Simulation summary

GGA-PBEsol gives cubic potassium aluminate a Poisson's ratio (Voigt–Reuss–Hill average) of 0.330.
r²SCAN predicts that B1 yttrium arsenide has a Poisson's ratio (Voigt–Reuss–Hill average) of 0.215, a polycrystalline P-wave velocity of 5.364 km/s, a polycrystalline transverse sound velocity of 3.230 km/s and a Debye temperature derived from elastic moduli of 365.2 K.